First-principles data

Within HSE06, rhombohedral MgSr$_{5}$ (R32) is found to have a calculated band gap of 0.0 eV.
Within LDA, tetragonal ZnZr$_{2}$Sc (I-4m2) is found to have a calculated band gap of 0.0 eV.
tetragonal Ga$_{2}$Cd$_{2}$Sr (I4/mmm) was studied in LDA, where its calculated band gap equals 0.0 eV.
Within SCAN, orthorhombic Al$_{3}$Ga$_{2}$InAs$_{6}$ (Pmm2) is found to have a calculated band gap of 1.0 eV.
trigonal CdSr$_{2}$O$_{3}$ (P-3m1) (using the Ca$_{2}$CdO$_{3}$ cell parameters) was studied in r2SCAN, where its calculated band gap equals 3.4 eV.
Rb2KInI4 (No. 10) was studied in r2SCAN, where its calculated band gap equals 3.3 eV.
2H-WS2 (P63/mmc) (+1.5% biaxial strain in the (0001) plane) was studied in DD-RSH-CAM, where its calculated band gap equals 1.4 eV. When unstrained WS2 (2H, P63/mmc) is measured, the band gap is 1.4 eV (bulk, indirect).
Within HSE06, hexagonal AlTaTiC (P-6m2) is found to have a calculated band gap of 0.0 eV.
Within HISS, ScAg5 (P4/mmm) is found to have a calculated band gap of 0.0 eV.
orthorhombic Al$_{4}$InSb$_{5}$ (Imm2) was studied in r²SCANh, where its calculated band gap equals 1.7 eV.
cubic CoGeSi (F-43m) was studied in HSE06, where its calculated band gap equals 0.0 eV.
rhombohedral Al$_{2}$PAs (R-3m) was studied in HSE06, where its calculated band gap equals 0.0 eV.
Within r2SCAN, monoclinic Y$_{2}$K$_{2}$SeS$_{3}$ (Cm) is found to have a calculated band gap of 2.6 eV.
LaZnAl (C2/m) was studied in AM05, where its calculated band gap equals 0.0 eV.
orthorhombic SnGe$_{3}$ (Cmcm) was studied in PBEsol, where its calculated band gap equals 0.0 eV.
monoclinic Ga$_{4}$In$_{3}$SbAs$_{6}$ (Cm) was studied in HSEsol, where its calculated band gap equals 0.4 eV.
monoclinic Sr$_{2}$N$_{2}$Cl (C2/c) (-3% biaxial strain parallel to (001), zero out-of-plane strain) was studied in r²SCAN-L, where its calculated band gap equals 0.0 eV.
Within PBEsol, zinc-blende beryllium sulfide (F-43m) ((111) biaxial strain, ε = +1%) is found to have a calculated band gap of 2.9 eV. Experimentally, unstrained BeS (F-43m) has a band gap of 5.5 eV.
tetragonal Sc$_{2}$AsSe (P4/mmm) was studied in rev-vdW-DF2, where its calculated band gap equals 0.0 eV.
rhombohedral In$_{4}$PSb$_{3}$ (R3m) ((0001) biaxial strain, ε = -1.5%) was studied in HSE06, where its calculated band gap equals 0.0 eV.
Ti2PdAl8 (P4/mmm) was studied in HSE06, where its calculated band gap equals 0.0 eV.
trigonal Mg$_{2}$STe (P3m1) ((0001) biaxial strain, ε = +2.25%) was studied in CAM-B3LYP, where its calculated band gap equals 5.1 eV.
Within HSE06, CaRhF6 (R-3) (remark: doubtful: it relaxed to a cell whose proportions differ from the given one's by over 8%) is found to have a calculated band gap of 2.2 eV.
SrCd4 (I4/mmm) (on the lattice of SrIn4) was studied in HSE06, where its calculated band gap equals 0.0 eV.